With DFT (PBEsol), we obtain for TiTaNbN3 [C2] an atomic volume of 10.1 Å³ per atom.